[SevenNet-0 (machine-learned potential)] Sn2Ge3C7 (P3m1) (remark: doubtful: it relaxed to a cell whose proportions differ from the given one's by over 8%): VRH shear modulus G = 29.13 GPa, modulus of elasticity (Hill average) = 77.95 GPa, elastic tensor component C11 = 188.0 GPa, elastic tensor component C12 = 84.19 GPa, elastic tensor component C13 = 40.13 GPa, elastic tensor component C33 = 88.37 GPa
[SevenNet-0 (machine-learned potential)] Pd2GeSi (Pmc21): VRH shear modulus G = 22.49 GPa, modulus of elasticity (Hill average) = 63.60 GPa
[PET-OMat-S (machine-learned potential)] Fe6PtPd (P4/mmm): VRH shear modulus G = 35.37 GPa, modulus of elasticity (Hill average) = 96.94 GPa, elastic tensor component C11 = 144.5 GPa, elastic tensor component C12 = 113.5 GPa, elastic tensor component C13 = 117.2 GPa, elastic tensor component C33 = 137.2 GPa
[MACE-MPA-0 (machine-learned potential)] NdLa (R-3m): VRH shear modulus G = 18.08 GPa, modulus of elasticity (Hill average) = 44.54 GPa, elastic tensor component C11 = 56.52 GPa, elastic tensor component C12 = 15.49 GPa, elastic tensor component C13 = 10.68 GPa, elastic tensor component C33 = 62.63 GPa